{"compound": "(110)-oriented cubic MoMn2Al surface", "space_group": "Fm-3m, no. 225", "system": "thickness t = 4.1 Å", "method": "r2SCAN", "remark": "doubtful", "⟨dNN⟩ [Å]": 2.599, "distance between the top and bottom atomic planes of the slab [Å]": 2.460, "minimum atomic pair distance r_min [Å]": 2.569}
{"compound": "BaSr2RhO5", "space_group": "Immm", "system": "(010) surface, 11.9 Å film", "method": "r2SCAN+D3(BJ)-ATM", "E_vac − EF [eV]": 3.87}
{"compound": "HfZrTaSi6", "space_group": "P2", "method": "HISS", "electronic DOS in a window of about ±0.4 eV centered on the Fermi energy [states/eV per atom]": 0.206}
{"compound": "(11-20)-oriented trigonal CsCaSbBr6 surface", "space_group": "P312, no. 149", "system": "thickness t = 7.3 Å", "method": "optB88-vdW", "E_vac − E_CBM [eV]": 4.25}
{"compound": "PbN3Cl", "space_group": "P21/m", "method": "r2SCAN", "a [Å]": 5.416, "unit-cell parameter b [Å]": 4.247, "c-axis length [Å]": 7.602}
{"compound": "tetragonal V8Rh", "space_group": "I4/mmm, no. 139", "system": "neutral Va_V (next to 2 Rh and 6 V), 27 atoms/cell", "method": "vdW-DF3-opt2", "electronic DOS in a window of about ±0.4 eV centered on the Fermi energy [states/eV per atom]": 1.244}
{"compound": "rhombohedral Sc4Rh2PtGa", "space_group": "R-3m, no. 166", "system": "neutral V_Ga, supercell size: 32 atoms, reference: pure elements", "method": "PBEsol", "energy of formation [eV]": 1.36}
{"compound": "La2NiGa6", "space_group": "Fm-3m", "system": "(110) surface, 12.5 Å film", "method": "v2-sregTM", "E_vac − EF [eV]": 3.95}
{"compound": "(10-10)-oriented trigonal TaCrN surface", "space_group": "P31m, no. 157", "system": "thickness t = 8.7 Å", "method": "r2SCAN+rVV10", "remark": "doubtful: the run may have ended in a false, metastable or unconverged electronic or spin state", "electronic DOS in a window of about ±0.2 eV centered on the Fermi energy [states/eV per atom]": 0.550, "degree of spin polarisation around EF [%]": 50.50}
{"compound": "(010)-oriented monoclinic PbCd2ZnSe4 surface", "space_group": "Cm, no. 8", "system": "thickness t = 4.2 Å", "method": "HSEsol", "remark": "doubtful: it includes the strain energy of another functional's geometry", "specific surface energy [J/m^2]": 0.20}
{"compound": "rhombohedral ordered Sn0.0625Ge0.5625Si0.375", "space_group": "R3m, no. 160", "system": "neutral Sn_Si (site 5 of 6), 48 atoms/cell", "method": "HSE06", "theoretical width of the largest electronic gap close to EF [eV]": 0.803, "theoretical electronic gap between occupied and empty levels [eV]": 0.803}
{"compound": "tetragonal BeCu2I4", "space_group": "I-42m, no. 121", "system": "neutral Be_i, supercell size: 35 atoms, reference: pure elements", "method": "r2SCAN", "energy of formation [eV]": 1.87}
{"compound": "trigonal Hf2ZrC2N", "space_group": "P-3m1, no. 164", "method": "PBEsol", "electronic DOS in a window of about ±0.4 eV centered on the Fermi energy [states/eV per atom]": 0.167}
{"compound": "tetragonal V2MoAl", "space_group": "P4_2/mmc, no. 131", "system": "Re_Mo, 1 out of 8", "method": "MACE-MPA-0 (machine-learned potential)", "substitution energy [eV]": -0.12}
{"compound": "rhombohedral Ti2CAs", "space_group": "R-3m, no. 166", "method": "r2SCAN", "enthalpy of formation [eV atom⁻¹]": -0.96}
{"compound": "six-layer hexagonal BaRuO3", "system": "Rb_Ba (site 1 of 2), 1 out of 6", "method": "optPBE-vdW", "electronic DOS in a window of about ±0.4 eV centered on the Fermi energy [states/eV per atom]": 0.710}
{"compound": "PbReF6", "space_group": "R-3", "method": "LDA", "theoretical width of the largest electronic gap close to EF [eV]": 0.995, "theoretical electronic gap between occupied and empty levels [eV]": 0.995}
{"compound": "tetragonal Hf3VIr12", "space_group": "P4/mmm, no. 123", "method": "mBEEF", "electronic DOS in a window of about ±0.4 eV centered on the Fermi energy [states/eV per atom]": 0.634}
{"compound": "Ga2V2O7", "space_group": "C2/m", "system": "(110) surface, 9.7 Å film", "method": "r2SCAN", "maximum atom-resolved spin moment [Bohr magnetons]": 1.321}
{"compound": "Ga4NP3", "space_group": "P3m1", "system": "(11-20) surface, 3.7 Å film", "method": "r2SCAN", "theoretical E_gap [eV]": 2.65}
{"compound": "Li2NbF6", "space_group": "P-31m", "system": "(10-11) surface, 12.5 Å film", "method": "HSE06", "electronic DOS in a window of about ±0.2 eV centered on the Fermi energy [states/eV per atom]": 0.515}
{"compound": "(010)-oriented orthorhombic Cd4ZnSe2Te3 surface", "space_group": "Imm2, no. 44", "system": "thickness t = 6.6 Å", "method": "optB88-vdW", "theoretical E_gap [eV]": 1.35}
{"compound": "(001)-oriented triclinic LiCdBO3 surface", "space_group": "P-1, no. 2", "system": "thickness t = 16.5 Å", "method": "rVV10", "theoretical E_gap [eV]": 2.47}
{"compound": "cubic MnCu2Ga", "space_group": "Fm-3m, no. 225", "method": "r2SCAN", "electronic DOS in a window of about ±0.4 eV centered on the Fermi energy [states/eV per atom]": 0.317, "degree of spin polarisation around EF [%]": -10.20, "maximum atom-resolved spin moment [Bohr magnetons]": 3.924}